DFT results

crystal & theory & remark & energy of the substitutional Cl above the most stable state of Cl there [eV] & energy of the pair of substitutional Cl and a vacancy on Cu sites above the most stable state of Cl there [eV] & energy of the Cl interstitial or interstitialcy above the most stable state of Cl there [eV] \\
\hline
Cl diffusion along the Σ7 (111) twist grain boundary in fcc Cu & RPBE & the same calculation in r2SCAN missed its lab check & 0.00 & 0.05 & 1.51 \\